Simulation summary

When I substituting for one Mo atom at a depth of 3.1 Å in Si-terminated tetragonal MoSi2(112) is calculated with rev-vdW-DF2 (remark: metastable, as a structure with a displaced host atom lies over 1 eV lower), the height of I above the clean surface's top atoms is -2.77 Å, the displacement of I from the lattice site is 0.60 Å, the distance from I to the nearest Si is 2.66 Å, the distance from I to the nearest Mo is 2.74 Å, the Bader charge of I is -0.26 e and the largest displacement of a host atom is 1.06 Å.

When I substituting for one W atom at a depth of 2.2 Å in W(110) is calculated with rev-vdW-DF2, the height of I above the clean surface's top atoms is -2.09 Å, the displacement of I from the lattice site is 0.08 Å, the distance from I to the nearest W is 2.74 Å, the Bader charge of I is -0.40 e and the largest displacement of a host atom is 0.13 Å.

We ran rev-vdW-DF2 on one I-for-Si substitution 5.1 Å deep in PtSi(011) with Si termination (axes chosen so that b < a < c) and found that its height of I above the clean surface's top atoms is -4.99 Å, its displacement of I from the lattice site is 0.30 Å, its distance from I to the nearest Pt is 2.67 Å, its distance from I to the nearest Si is 3.20 Å, its Bader charge of I is 0.25 e and its largest displacement of a host atom is 0.81 Å.

We ran rev-vdW-DF2 on I substituting for one Pd atom at a depth of 3.9 Å in Pd(100) and found that its height of I above the clean surface's top atoms is -3.77 Å, its displacement of I from the lattice site is 0.11 Å, its distance from I to the nearest Pd is 2.80 Å, its Bader charge of I is 0.39 e and its largest displacement of a host atom is 0.13 Å.

When I substituting for one Ru atom at a depth of 4.2 Å in Ru(0001) is calculated with rev-vdW-DF2, the height of I above the clean surface's top atoms is -4.18 Å, the displacement of I from the lattice site is 0.02 Å, the distance from I to the nearest Ru is 2.74 Å, the Bader charge of I is 0.10 e and the largest displacement of a host atom is 0.12 Å.

When I substituting for one W atom at a depth of 5.1 Å in Si-terminated tetragonal WSi2(112) is calculated with rev-vdW-DF2 (remark: metastable, as a structure with a displaced host atom lies lower), the height of I above the clean surface's top atoms is -4.54 Å, the displacement of I from the lattice site is 0.57 Å, the distance from I to the nearest Si is 2.67 Å, the distance from I to the nearest W is 2.84 Å, the Bader charge of I is -0.28 e and the largest displacement of a host atom is 0.75 Å.